We ran HSE06 + SOC on an In0.5Al0.0625Ga0.4375As/In0.125Al0.625Ga0.25As0.4375Sb0.5625 heterostructure on InP(001) and found that its electron barrier from the first layer into the second is 0.959 eV, its hole barrier from the first layer into the second is -0.293 eV, its calculated first layer's gap is 0.742 eV and its calculated second layer's gap is 1.41 eV.